Simulation summary

1. YZrO2N [No. 185]: r2SCAN, harmonic lowest optical phonon at Γ (negative if imaginary) by r2SCAN 92 cm⁻¹, highest phonon at Γ without the LO shift by r2SCAN 715 cm⁻¹, lowest phonon among the waves that double the cell (negative if imaginary) by r2SCAN 56 cm⁻¹, most imaginary phonon (negative, or 0 if there is none) by r2SCAN 0 cm⁻¹, top of the phonon spectrum by r2SCAN 736 cm⁻¹, mean phonon frequency by r2SCAN 348 cm⁻¹
2. K6MgSi8 [R-3c]: r2SCAN volume 32.4 Å³/atom
3. Li2Cu7S6 [No. 156]: r2SCAN formation energy -0.46 eV/atom
4. SrCa5Sn3 [No. 156]: HSE06 calculated band gap 0.95 eV
5. LuNi4InSi [No. 216]: r2SCAN density 7.64 g/cm³, cohesive energy 4.12 eV/atom, states at Fermi level 0.444 per eV per atom
6. CsMnO4 [No. 62]: r2SCAN+U formation energy -1.40 eV/atom
7. CuMnSe2 [No. 33]: r2SCAN formation energy -0.54 eV/atom
8. K3TaO2F4 [No. 44]: r2SCAN+rVV10 density 3.85 g/cm³, energy above competing phases 70 meV/atom, cohesive energy 5.13 eV/atom
9. DyPdCd [No. 189]: PBE density 9.65 g/cm³, energy above competing phases -6 meV/atom, states at Fermi level 0.76 per eV per atom
10. CsTlAg2Te2 [No. 164]: r2SCAN+rVV10 density 6.84 g/cm³, energy above competing phases 11 meV/atom, cohesive energy 2.92 eV/atom
11. KCaCo2N2 [No. 115]: r2SCAN volume 16.9 Å³/atom
12. Y3O3BrCl2 [No. 59]: r2SCAN shear modulus 26 GPa, Young's modulus 61 GPa
13. LiAlS2 [No. 155]: DD-r2SCANH calculated band gap 5.36 eV
14. CuTaW2S6 [P63/mcm]: r2SCAN+rVV10 formation energy -0.90 eV/atom
15. Ba2CuWO6 [No. 15]: a test of r2SCAN's magnetic order (no splitting calculated) mean altermagnetic splitting in HSE06 0.000 eV
16. Sr3Cr2Ir2O12 [Pn-3m]: r2SCAN density 6.85 g/cm³, energy above competing phases 152 meV/atom, cohesive energy 5.22 eV/atom